1. monoclinic HfO$_{2}$, F–Si defect pair (F$_{\mathrm{i}}$–Si$_{\mathrm{Hf}}$): DFT (r2SCAN) (remark: Si_Hf–F_i(+2) can rearrange into a lower defect; Si_Hf–F_i can rearrange into a lower defect; the host may rearrange around Si_Hf–F_i(+2)) metastable charge-state transition level (2+/+) referenced to the VBM 0.08 eV
2. wurtzite BeO in P6$_{3}$mc, No. 186, H–B defect pair (H$_{\mathrm{i}}$–B$_{\mathrm{Be}}$): hybrid DFT (HSE06) metastable charge-state transition level (2+/+) referenced to the VBM 5.26 eV, metastable charge-state transition level (2+/+) under the CBM 4.32 eV, metastable charge-state transition level (+/0) referenced to the VBM 3.76 eV, metastable charge-state transition level (+/0) under the CBM 5.81 eV, metastable charge-state transition level (0/-) referenced to the VBM 8.13 eV, metastable charge-state transition level (0/-) under the CBM 1.45 eV
3. monoclinic ZrO$_{2}$ in P2$_{1}$/c, No. 14, Ga–C defect pair (Ga$_{\mathrm{Zr}}$–C$_{\mathrm{O}}$): hybrid DFT (HSE06) metastable charge-state transition level (-/2-) referenced to the VBM 3.46 eV, metastable charge-state transition level (-/2-) under the CBM 1.75 eV, metastable charge-state transition level (2-/3-) referenced to the VBM 3.21 eV, metastable charge-state transition level (2-/3-) under the CBM 1.99 eV
4. ceria (CeO$_{2}$), substitutional Sc on the Ce site (Sc$_{\mathrm{Ce}}$): hybrid DFT (HSE06) (remark: the host may rearrange around Sc_Ce(+1)) metastable charge-state transition level (+/0) referenced to the VBM 0.79 eV, metastable charge-state transition level (+/0) under the CBM 2.73 eV